DFT results

compound; space group; case; functional; remark; result
Al8SbAs7; F-43m; B on Sb's site, an ordered alloy; DD-RSH-CAM; may be too deep; "charge-state transition level (1-/0) referenced to the VBM 0.23 eV; charge-state transition level (1-/0) under the CBM 1.55 eV; charge-state transition level (2-/1-) referenced to the VBM 0.70 eV; charge-state transition level (2-/1-) under the CBM 1.09 eV"
o-hafnium oxide; Pca2_1; point defect Fe_{i}; r2SCAN with HSE06 band edges; "a lower state may be missing; less sure for a partly filled d or f shell; an unsure finite-size correction; the carriers may be the host's own; a charge may not be stable; the host's gap may be too narrow"; "charge-state transition level (4+/5+) referenced to the VBM 0.58 eV; charge-state transition level (4+/5+) under the CBM 5.50 eV"
bixbyite yttrium oxide; -; point defect Ni_{Y}, Y site in a shell of 6 O, mean radius 2.28 Å, charge states +2 and +1 with net moments of 1 μB and 0 μB respectively, the +2 state being metastable; DD-r2SCAN; "the same atoms are lower as another defect; the host itself traps this carrier about as well"; "charge-state transition level (1+/2+) referenced to the VBM 1.02 eV; charge-state transition level (1+/2+) under the CBM 5.79 eV"
B interstitial inside the layer of free-standing monolayer 1T-HfS2; -; -; r2SCAN+rVV10 + SOC; "the same atoms are lower as another defect; such values missed their lab check"; "charge-state transition level (1+/2+) referenced to the VBM 0.38 eV; charge-state transition level (1+/2+) under the CBM 1.18 eV; ε(+2/+1) vs. vacuum -6.26 eV"